Computed values

* Np2PaSe6Tl2 in No. 12: r²SCAN+rVV10 calculated least direct gap 0.70 eV, calculated band gap with spin-orbit coupling 0.47 eV
* As2O8Tl2Zr in No. 147: DFT (r2SCAN) calculated band gap 4.13 eV
* AlBaFGe in No. 129: DFT (r2SCAN) volume 22.1 Å³/atom
* C4H12F2Ga2N2O8P2 in P-1: r²SCAN+rVV10 nearest neighbours (N–H) 1.03 Å, nearest neighbours (H–C) 1.09 Å, nearest neighbours (P–O) 1.52 Å, nearest neighbours (Ga–F) 1.81 Å